{"formula": "Cu6In3Al2GaO12", "sg": "P-31m, No. 162", "xc": "MACE-MPA-0 (machine-learned potential)", "incompressibility [GPa]": 129}
{"formula": "wurtzite InN", "xc": "PBE", "incompressibility [GPa]": 122, "experiment": "bulk modulus 140 GPa (wurtzite, X-ray)"}
{"formula": "SnGe2SeTe2", "sg": "P3m1", "xc": "PBEsol", "incompressibility [GPa]": 45}
{"formula": "Lu6AlGaO12", "sg": "R-3, No. 148", "xc": "r²SCAN", "incompressibility [GPa]": 176}
{"formula": "Mg2SnS3", "sg": "Immm", "xc": "PBEsol", "incompressibility [GPa]": 70}
{"formula": "MgCdSnGeO6", "sg": "R3", "xc": "PBEsol", "incompressibility [GPa]": 178}
{"formula": "TiNbRu2", "sg": "P4/mmm, No. 123", "xc": "PBE", "incompressibility [GPa]": 226}
{"formula": "Cd3CoSe3S", "sg": "Amm2, No. 38", "xc": "PET-OMat-S (machine-learned potential)", "incompressibility [GPa]": 48}
{"formula": "Sn3CSi20", "sg": "P3m1, No. 156", "xc": "MACE-MPA-0 (machine-learned potential)", "incompressibility [GPa]": 74}
{"formula": "Rb4PCl", "sg": "Pmn2_1, No. 31", "xc": "PET-OMat-S (machine-learned potential)", "incompressibility [GPa]": 7}
{"formula": "MnFeCo6Pt2Ni6", "sg": "I-42m, No. 121", "xc": "MACE-MPA-0 (machine-learned potential)", "incompressibility [GPa]": 196}
{"formula": "Sc3InGaN5", "sg": "R3m, No. 160", "xc": "SevenNet-0 (machine-learned potential)", "incompressibility [GPa]": 188}
{"formula": "CuPt3Al12", "sg": "Im-3m", "xc": "EAM (force field)", "incompressibility [GPa]": 140}
{"formula": "Hf4TiC5", "sg": "C2/m", "xc": "PET-MAD-S 1.6 (machine-learned potential)", "incompressibility [GPa]": 221}
{"formula": "Cs2Cd2I5Br", "sg": "I4/mmm, No. 139", "xc": "LDA", "incompressibility [GPa]": 27}
{"formula": "L12 Ni3Pd", "xc": "PET-OMat-S (machine-learned potential)", "incompressibility [GPa]": 188}